First-principles data

amorphous SiO2 film surface with an areal OH density of 4.1/nm², (cyclopentadienyl)trimethoxohafnium adsorbed on a full inhibitor layer of (dimethylamino)trimethylsilane (bound by SiMe3(NMe2) + H* → SiC3H9* + C2H7N; 2.8 per nm²), less one molecule per cell,, 1.45 nm² cell by optB88-vdW//r2SCAN+rVV10 (remark: not checked against measurements; one patch of a glass that a learned potential made; the slab has a lower form) => adsorption energy of the intact molecule, negative when bound -0.98 eV